Q: What does PBEsol give for a neutral Cs vacancy in ordered Cs₀.₅K₀.₅HF₂ (I422) (biaxially strained by +1.6% in the (001) plane, supercell of 32 atoms, pure-element chemical potentials)?
A: The E_form is 6.34 eV.

Task: estimate the AM05 result for Zr4Pd2O (Fd-3m) (remark: doubtful).
Answer: average DOS within approximately ±0.4 eV of the Fermi level 0.971 states/eV per atom

Q: What does vdW-DF-cx give for Ga on the Ta site (site 2 of 2) in tantalum carbide (P6₃mc) (on 1 of 16 sublattice sites) (remark: doubtful: it includes the strain energy of another functional's geometry)?
A: The substitution energy E_sub is 2.15 eV.

Q: What does PBE+D3(BJ) give for a neutral Cd-on-Zn antisite (site 2 of 2) in Zn3CdAs8 (C222) (24-atom cell, from the pure elements) (remark: doubtful: it includes the strain energy of another functional's geometry)?
A: The E_form is 0.11 eV.